{"formula": "TaNb10", "sg": "C2/m", "case": "at 15 GPa", "xc": "mTASK", "N(E) within ~0.4 eV of EF [states/eV per atom]": 1.184}